Pt3In7 (Im-3m) by HSE06 + spin-orbit coupling => S$_{undoped}$(300 K) with DOS scattering -10 μV K⁻¹, S$_{undoped}$(600 K) with DOS scattering -21 μV K⁻¹, S$_{undoped}$(900 K) with DOS scattering -27 μV K⁻¹